Within LAK on r2SCAN geometries, an O atom (neighbours Zn at 1.96 Å (which has 4 O), In at 2.05 Å (4 O), In at 2.14 Å (5 O); 2.45 Å from the defect) at an O vacancy (charge +2; the missing O was bonded to 2 In and 1 Ga; nearest metals In at 2.2 Å, Ga at 2.5 Å, In at 2.5 Å, Zn at 3.4 Å and In at 3.9 Å) in amorphous mixed oxide of indium, gallium and zinc in the atomic proportions 1:1:2 (remark: such values missed their lab check; a learned potential made the glass; includes a lasting rearrangement of the glass) is found to have a ¹⁷O quadrupolar coupling constant C_Q of 4.71 MHz and an electric-field-gradient (EFG) asymmetry η of 0.64.
An O atom (bonded to 2 In and 2 Zn; 2.80 Å from the defect) at an O vacancy (charge +2; the missing O was bonded to 2 In, 1 Ga and 1 Zn; nearest metals Ga at 2.0 Å, In at 2.1 Å, In at 2.5 Å, Zn at 2.6 Å and Zn at 3.2 Å) in amorphous mixed oxide of indium, gallium and zinc in the atomic proportions 4:2:3 was studied in DFT (r2SCAN) (remark: such values missed their lab check; a learned potential made the glass), where its ¹⁷O quadrupolar coupling constant C_Q equals 3.23 MHz and its electric-field-gradient (EFG) asymmetry η equals 0.52.
An O atom (bonded to 1 In and 2 Ga; 3.60 Å from the defect) at interstitial H (charge -1; as a hydroxyl; nearest metals In at 2.7 Å, In at 2.7 Å, In at 3.0 Å, In at 3.3 Å and In at 3.5 Å) in amorphous mixed oxide of indium, gallium and zinc in the atomic proportions 3:1:1 was studied in LAK on r2SCAN geometries (remark: such values missed their lab check; a learned potential made the glass; it may ionize in a larger cell; metals trap two of the electrons, and in HSE06 such forms are almost never as stable as charge +1), where its ¹⁷O quadrupolar coupling constant C_Q equals 4.25 MHz.
An O atom (bonded to 2 In and 2 Ga; 3.41 Å from the defect) at an O vacancy (charge 0; the missing O was bonded to 3 In and 1 Zn; nearest metals In at 1.5 Å, In at 2.0 Å, In at 2.4 Å, Zn at 2.5 Å and Zn at 3.1 Å) in amorphous form of InGaZnO4 was studied in HSE06 on r2SCAN geometries (remark: such values missed their lab check; a learned potential made the glass), where its ¹⁷O quadrupolar coupling constant C_Q equals 2.57 MHz.
Within DFT (r2SCAN), an O atom (bonded to 4 In; 3.50 Å from the defect) at an O vacancy (charge +2; the missing O was bonded to 4 In; nearest metals In at 2.1 Å, In at 2.4 Å, In at 2.5 Å, In at 2.6 Å and Zn at 3.7 Å) in amorphous mixed oxide of indium, gallium and zinc in the atomic proportions 5:1:3 (remark: such values missed their lab check; a learned potential made the glass) is found to have a ¹⁷O quadrupolar coupling constant C_Q of -0.70 MHz and an electric-field-gradient (EFG) asymmetry η of 0.60.
An O atom (bonded to 3 In and 1 Ga; 3.44 Å from the defect) at an O vacancy (charge +2; the missing O was bonded to 2 Ga and 1 Zn; nearest metals Zn at 2.0 Å, Ga at 2.2 Å, Ga at 2.3 Å, Ga at 2.5 Å and Ga at 3.3 Å) in amorphous mixed oxide of indium, gallium and zinc in the atomic proportions 2:1:1 was studied in DFT (r2SCAN) (remark: such values missed their lab check; a learned potential made the glass), where its ¹⁷O quadrupolar coupling constant C_Q equals -1.56 MHz and its electric-field-gradient (EFG) asymmetry η equals 0.85.
An O atom (bonded to 2 Ga and 1 Zn; 3.47 Å from the defect) at an O vacancy holding two H (charge +2; as one H on metal and a hydroxyl; the missing O was bonded to 2 Ga and 1 Zn; nearest metals Ga at 1.7 Å, Zn at 1.9 Å, Ga at 2.5 Å, Ga at 3.1 Å and In at 3.5 Å) in amorphous mixed oxide of indium, gallium and zinc in the atomic proportions 1:3:2 was studied in DFT (r2SCAN) (remark: such values missed their lab check; a learned potential made the glass), where its ¹⁷O quadrupolar coupling constant C_Q equals 5.94 MHz and its electric-field-gradient (EFG) asymmetry η equals 0.20.
Within HSE06 on r2SCAN geometries, an O atom (bonded to 1 Ga and 3 Zn; 2.87 Å from the defect) at an O vacancy holding two H (charge +2; as one H on metal and a hydroxyl; the missing O was bonded to 1 Ga and 3 Zn; nearest metals Ga at 1.9 Å, Zn at 1.9 Å, Zn at 2.1 Å, Zn at 2.8 Å and Zn at 3.3 Å) in amorphous gallium-zinc oxide (1:2 Ga:Zn) (remark: such values missed their lab check; a learned potential made the glass) is found to have a ¹⁷O quadrupolar coupling constant C_Q of 3.71 MHz.
Within DFT (r2SCAN), an O atom (bonded to 4 Zn; 2.80 Å from the defect) at an O vacancy (charge 0; the missing O was bonded to 1 In and 3 Zn; nearest metals Zn at 1.7 Å, In at 1.9 Å, Zn at 2.1 Å, Zn at 2.4 Å and Zn at 3.2 Å) in amorphous In-Zn oxide (In:Zn = 1:3) (remark: such values missed their lab check; a learned potential made the glass; it may ionize in a larger cell) is found to have a ¹⁷O quadrupolar coupling constant C_Q of -3.75 MHz and an electric-field-gradient (EFG) asymmetry η of 0.36.
An O atom (bonded to 2 In and 1 Ga; 3.14 Å from the defect) at an O vacancy (charge +2; the missing O was bonded to 1 In, 1 Ga and 1 Zn; nearest metals Ga at 1.9 Å, In at 2.1 Å, Zn at 2.3 Å, Zn at 3.2 Å and Zn at 3.3 Å) in amorphous In-Ga-Zn oxide (In:Ga:Zn = 1:1:4) was studied in LAK on r2SCAN geometries (remark: such values missed their lab check; a learned potential made the glass; includes a lasting rearrangement of the glass), where its ¹⁷O quadrupolar coupling constant C_Q equals 4.69 MHz.
Within DFT (r2SCAN), an O atom (bonded to 1 In and 2 Ga at 1.85 to 2.11 Å) in amorphous mixed oxide of indium, gallium and zinc in the atomic proportions 2:2:1 (pristine, quenched model 8) (remark: such values missed their lab check; a learned potential made the glass) is found to have a ¹⁷O quadrupolar coupling constant C_Q of 5.15 MHz and an electric-field-gradient (EFG) asymmetry η of 0.24.
Within LAK on r2SCAN geometries, an O atom (bonded to 5 In; to 4 In without the defect; 2.38 Å from the defect) at interstitial H (charge -1; as H on metal; nearest metals In at 1.8 Å, In at 2.0 Å, In at 2.2 Å, In at 3.0 Å and In at 3.4 Å) in amorphous In2O3 (remark: such values missed their lab check; a learned potential made the glass; usually not the lowest form at this charge; includes a lasting rearrangement of the glass) is found to have a ¹⁷O quadrupolar coupling constant C_Q of -2.12 MHz.
Within HSE06 on r2SCAN geometries, an O atom (bonded to 1 In, 1 Ga and 2 Zn at 1.90 to 2.16 Å) in amorphous In-Ga-Zn oxide (In:Ga:Zn = 1:2:1) (defect-free, quenched sample 1) (remark: such values missed their lab check; a learned potential made the glass) is found to have a ¹⁷O quadrupolar coupling constant C_Q of -1.93 MHz.
An O atom (bonded to 4 In; 3.52 Å from the defect) at an O vacancy (charge +2; the missing O was bonded to 1 In and 2 Ga; nearest metals Ga at 2.1 Å, In at 2.3 Å, Ga at 2.8 Å, In at 3.4 Å and Ga at 3.4 Å) in amorphous In-Ga oxide (In:Ga = 3:1) was studied in DFT (r2SCAN) (remark: such values missed their lab check; a learned potential made the glass; includes a lasting rearrangement of the glass), where its ¹⁷O quadrupolar coupling constant C_Q equals 3.74 MHz and its electric-field-gradient (EFG) asymmetry η equals 0.75.
Within LAK on r2SCAN geometries, an O atom (bonded to 3 In and 1 Zn at 2.11 to 2.16 Å) in amorphous mixed oxide of indium, gallium and zinc in the atomic proportions 10:1:1 (pristine, quenched model 1) (remark: such values missed their lab check; a learned potential made the glass) is found to have a ¹⁷O quadrupolar coupling constant C_Q of 1.59 MHz.